Computed values

According to r2SCAN-D4//ωB97X-D3(BJ), gaseous SnH3(NEt2) (name: (diethylamido)trihydridotin) (remark: not checked against measurements; the ion is at best metastable) has an adiabatic electron affinity (AEA) of 0.04 eV and an E(neutral) − E(anion) at the anion's equilibrium geometry of 1.29 eV.
According to r2SCAN+rVV10, atomic Cl adsorbed on Pt(111), with a quarter layer of O in fcc hollows (2×2) (coverage of 0.94 × 10¹⁴ cm⁻²) (remark: the program warned about an electronic state) has a total Bader charge summed over the adsorbate atoms, net of nuclear charge of -0.36 e, an adsorbate-induced work function change of 0.32 eV and a magnitude of the net Hirshfeld spin moment on the adsorbate of 0.00 μB.
According to scalar-relativistic MP2, an isolated Be⁰–Hf⁰ atom pair (lowest-energy electronic solution found, vs. two non-interacting atoms) (remark: not checked against measurements; lacks spin-orbit coupling, which matters here) has an interatomic potential at 0.7 Å of 154.3 eV, an interatomic potential at 0.8 Å of 94.51 eV, an interatomic potential at 0.9 Å of 58.20 eV, an interatomic potential at 1 Å of 35.99 eV, an interatomic potential at 1.1 Å of 22.52 eV and an interatomic potential at 1.2 Å of 14.39 eV.
At the RPBE on rescaled rev-vdW-DF2 geometries level, subsurface interstitial H under the stepped Mo(321) surface (1.8 H atoms/nm², most stable site up to 2.15 Å deep) (remark: the same calculation in rev-vdW-DF2 missed its lab check on pure metals) shows a dissolution energy of hydrogen (reference: 0.5 H2 gas, negative means exothermic) of 0.69 eV and a relative energy (on-surface hydrogen taken as zero) of 1.35 eV.